Simulation summary

zinc azide (Zn(N3)2) (space group C2) by r2SCAN+rVV10 → density 2.62 g/cm3, decomposition energy (negative if stable) 405 meV atom⁻¹, cohesive energy per atom 4.00 eV atom⁻¹